## monoclinic Cu3O5Si (space group No. 12), temperature: 300
Boltzmann equation in r²SCAN+U results
average frequency-normalised phonon broadening at room temperature from r2SCAN+U Boltzmann transport calculations: 3.01 %
off-diagonal share of the phonon thermal conductivity at room temperature in an r2SCAN+U BTE calculation: 11.10 %

## triclinic NiO24P6V4 (space group No. 2), temperature: 300
Boltzmann equation in r²SCAN+U results
average frequency-normalised phonon broadening at room temperature from r2SCAN+U Boltzmann transport calculations: 2.01 %
off-diagonal share of the phonon thermal conductivity at room temperature in an r2SCAN+U BTE calculation: 15.51 %

## La4MgMo2O12 (space group C2/m), temperature: 300
Boltzmann equation in r²SCAN+U results
average frequency-normalised phonon broadening at room temperature from r2SCAN+U Boltzmann transport calculations: 8.50 %

## orthorhombic Ni11O13Zn2 (space group No. 71)
Boltzmann equation in r²SCAN+U results
average frequency-normalised phonon broadening at room temperature from r2SCAN+U Boltzmann transport calculations: 1.87 %

## rhombohedral CoLi2O24P6Ti3 (space group No. 146)
Boltzmann equation in r²SCAN+U results
average frequency-normalised phonon broadening at room temperature from r2SCAN+U Boltzmann transport calculations: 9.11 %

## triclinic MgMnO8P2Sr (space group No. 2)
Boltzmann equation in r²SCAN+U results
average frequency-normalised phonon broadening at room temperature from r2SCAN+U Boltzmann transport calculations: 9.70 %

## CuFeV4O12 (space group C2)
Boltzmann equation in r²SCAN+U results
average frequency-normalised phonon broadening at room temperature from r2SCAN+U Boltzmann transport calculations: 8.14 %

## tetragonal K2NiO2 (space group No. 139), temperature: 300, grain: 1
Boltzmann equation in r²SCAN+U results
average frequency-normalised phonon broadening at room temperature from r2SCAN+U Boltzmann transport calculations: 3.87 %
off-diagonal share of the phonon thermal conductivity at room temperature in an r2SCAN+U BTE calculation: 4.99 %

## CaMg14MnO16 (space group P4/mmm)
Boltzmann equation in r²SCAN+U results
average frequency-normalised phonon broadening at room temperature from r2SCAN+U Boltzmann transport calculations: 1.13 %

## VB2O4 (space group P21/c), temperature: 300, grain: 50
Boltzmann equation in r²SCAN+U+rVV10 results
average frequency-normalised phonon broadening at room temperature from r2SCAN+U Boltzmann transport calculations: 1.03 %
off-diagonal share of the phonon thermal conductivity at room temperature in an r2SCAN+U BTE calculation: 9.67 %

## orthorhombic MnO4V (space group No. 63), temperature: 300
Boltzmann equation in r²SCAN+U results
average frequency-normalised phonon broadening at room temperature from r2SCAN+U Boltzmann transport calculations: 2.70 %
off-diagonal share of the phonon thermal conductivity at room temperature in an r2SCAN+U BTE calculation: 6.34 %